Calculated properties

Si(001)-2×1 with all other surface sites capped by H, band of the Ge-Si stretch of SiH3 bonded to Ge (2 modes per cell) at the reacting site after the step Si2H6(g) → SiH3* + SiH3* (at the two atoms of one dimer (bare Ge and bare Ge)), cell covering 2.4 square nanometres by r2SCAN+rVV10 (remark: the product may have lower forms) -> intensity-weighted average harmonic wavenumber 351 1/cm, harmonic frequency ω of the deuterated analog (D for H) 338 1/cm
hydroxylated α-cristobalite SiO₂(101) (single silanols, 4.9 OH/nm²), band of the antisymmetric deformation of CH3 bonded to N (8 modes per cell) at the reacting site after the step O-H* + HfCp(NMe2)3 → O-Hf(C5H5)(NMe2)2* + HNMe2, cell covering 1.6 square nanometres by r2SCAN+rVV10 (remark: such values missed their lab check in r2SCAN+rVV10; the product may have lower forms) -> intensity-weighted average harmonic wavenumber 1482 1/cm, harmonic frequency ω of the deuterated analog (D for H) 1064 1/cm
monoclinic HfO₂ in No. 14, C_O-Sr_Hf pair, charge -2, at a 3-fold site of O, C1 symmetry, local vibrational mode: the only one, an asymmetric Hf-C-Hf stretch by r2SCAN (remark: its lab check passed, but had no case like this) -> ω_harm 894 1/cm, harmonic LVM frequency (defect carbon as ¹³C instead of ¹²C) 865 1/cm
β-Si₃N₄(0001) with NH₂ and NH coverages of 6.0 and 6.0 nm⁻², band of the rock of SiH3 bonded to N (mixed with the skeletal bend at Si bonded to four N; the higher in wavenumber of 2 such; one mode per cell) at the reacting site after the step N-H* + SiH3(NiPr2) → N-SiH3* + HNiPr2, cell covering 1.5 square nanometres by r2SCAN+rVV10 (remark: such values missed their lab check in r2SCAN+rVV10; the product may have lower forms) -> harmonic vibrational wavenumber ν̃ 805 1/cm